| Formula | Symmetry | Case | Method | Density-of-states mass of the electrons by G0W0 [mₑ] |
|---|---|---|---|---|
| LiHgZn3InS6 | Pm | start: r²SCAN, carriers: electrons | G0W0 from r2SCAN, with spin-orbit coupling where it matters, at 300 K | 0.20 |